Calculated properties

1. orthorhombic YNi₂ScO₇ in Imma, (010) face, no spin: r2SCAN+U specific surface energy 2.06 J m⁻²
2. C40 vanadium disilicide in P6₄22, (0001) face: r²SCAN specific surface energy 2.08 J m⁻²
3. trigonal Tl₂MgNiAl₁₀F₃₆ in P3m1, (0001) face: r²SCAN (remark: may be polar) specific surface energy 0.96 J m⁻²
4. orthorhombic Nb₃CAs in Cmcm, (130) face: GGA-PBEsol specific surface energy 1.60 J m⁻²
5. GeTe2 in Fdd2, (100) surface: r²SCAN specific surface energy 0.23 J m⁻²
6. chalcopyrite zinc tin phosphide in I-42d, (102) face: r²SCAN specific surface energy 0.87 J m⁻²
7. orthorhombic LaIr₂B₂ in Fddd, (011) face: r²SCAN specific surface energy 1.74 J m⁻²
8. orthorhombic YRhSi₂ in Cmcm, (110) face: r2SCAN+rVV10 specific surface energy 1.75 J m⁻²
9. ScTiRu2 in P4/mmm, (210) surface: GGA-PBEsol specific surface energy 2.65 J m⁻²
10. orthorhombic Ga₈Ge in Fmmm, (010) face: r²SCAN specific surface energy 0.41 J m⁻²
11. tetragonal FeAl₄N₅ in I-4, (120) face: r²SCAN specific surface energy 2.28 J m⁻²
12. hexagonal CaAl₃ in P6₃/mmc, (11-24) face: r²SCAN specific surface energy 0.86 J m⁻²